Simulation summary

Crystal, Space group, System, Functional, Remark, Result
Sb₂Te₃, -, "Sb recoil, tetradymite structure, bonded to 6 Te, 140-atom cell at 0 K, at r2SCAN+rVV10's lattice, kicked along [-0.38 -0.62 1 0.15], 31° from pointing at a bonded neighbour, on a line that passes 1.5 Å from the Te atom 2.6 Å ahead", r²SCAN molecular dynamics, not checked against measurements, minimum recoil energy to leave any persistent lattice defect 7.24 eV
GaN, "P6₃mc, No. 186", "Ga recoil, wurtzite structure, bonded to 4 N, 192-atom cell at 0 K, kicked about 3° off the line of one of its bonds, towards that neighbour, 3° from pointing at a bonded neighbour, 108° from the c axis, on a line that passes 0.1 Å from the N atom 1.9 Å ahead", r²SCAN molecular dynamics, not checked against measurements, minimum recoil energy to leave any persistent lattice defect 26.0 eV; TDE for Frenkel pair production (PKA or any other atom) 26.0 eV
WS₂, -, "S recoil, 2H polytype, bonded to 3 W, 150-atom cell at 0 K, at r2SCAN+rVV10's lattice, kicked along [-0.18 -0.82 1 0.12], 50° from pointing at a bonded neighbour, on a line that passes 0.8 Å from the W atom 3.9 Å ahead", r²SCAN molecular dynamics, not checked against measurements, minimum recoil energy to leave any persistent lattice defect 11.4 eV
BN, "F4̄3m, No. 216", "N recoil, bonded to 4 B, 184-atom cell at 0 K, kicked about 3° off [111], 68° from pointing at a bonded neighbour, on a line that passes 0.2 Å from the B atom 4.7 Å ahead", r²SCAN molecular dynamics, not checked against measurements, minimum recoil energy to leave any persistent lattice defect 31.1 eV; TDE for Frenkel pair production (PKA or any other atom) 31.1 eV
HfO₂, -, "Hf recoil, monoclinic baddeleyite structure, axes a < b < c, β = 99°, bonded to 7 O, 192-atom cell at 0 K, kicked along [-1 0.71 -0.52], 22° from pointing at a bonded neighbour, on a line that passes 0.8 Å from the O atom 4.9 Å ahead", r²SCAN molecular dynamics, this method missed its lab check in oxides, minimum recoil energy to leave any persistent lattice defect 31.1 eV; TDE for Frenkel pair production (PKA or any other atom) 31.1 eV
Si₂N₂O, -, "Si recoil, sinoite structure, axes c < b < a, bonded to 3 N and 1 O, 200-atom cell at 0 K, kicked about 3° off [100], 59° from pointing at a bonded neighbour, on a line that passes 1.5 Å from the N atom 0.9 Å ahead", r²SCAN molecular dynamics, this method missed its lab check in oxides; a lower window of damage may have been missed, minimum recoil energy to leave any persistent lattice defect 49.1 eV; TDE for Frenkel pair production (PKA or any other atom) 49.1 eV